{"compound": "Cr2F3Cl3", "system": "Co_Cr in a sheet, x_Co = 12.5%", "method": "PBE+U", "remark": "doubtful", "electron affinity [eV]": 6.69}
{"compound": "alpha-cristobalite-like carbon dioxide(100) slab", "system": "4.1 Å thin film", "method": "DFT (LDA)", "electron affinity [eV]": 3.28}